formula; symmetry; system; theory; remark; result
(10-10)-oriented trigonal Al2N3Y surface; P-3m1; 8.1 Å slab; GGA-PBE; -; work function 3.92 eV
Sn4P3; R-3m; -; GGA-PBEsol; doubtful; density of states within about 0.4 eV of the Fermi level 0.322 states/eV per atom